Calculated properties

Compound, Space group, Functional, Remark, Highest optical phonon frequency at Γ [cm^-1]
RbLiGeF6, P312, PBEsol, without LO-TO splitting, 584
BaSr₄O₅, I4/m, MACE-MPA-0 (machine-learned potential), without LO-TO splitting, 336
IrNaS₂, P3̄m1, r2SCAN+D3(BJ), without LO-TO splitting, 352
CdAgCsS₂, P2/c, PET-OMAD-S (machine-learned potential), without LO-TO splitting, 328
CuSiBiS, R3m, PBEsol, without LO-TO splitting, 508
MoTi₃Ge₂, P3̄m1, PET-OMat-S (machine-learned potential), without LO-TO splitting, 303
ZnHgCdSe₃, P3m1, Stillinger-Weber (force field), without LO-TO splitting, 313
Ag₂Pd₅Mg, I4/mmm, PET-MAD-S 1.6 (machine-learned potential), without LO-TO splitting, 263
Cu₃Au₂, R3̄m, SevenNet-l3i5 (machine-learned potential), without LO-TO splitting, 237
Ru₃Ge, Fm3̄m, MACE-MPA-0 (machine-learned potential), without LO-TO splitting, 163
SnNi₂La₂SiC₂, P4mm, PET-OMat-S (machine-learned potential), without LO-TO splitting, 770
AlNaS₂, R3m, PBEsol, without LO-TO splitting, 443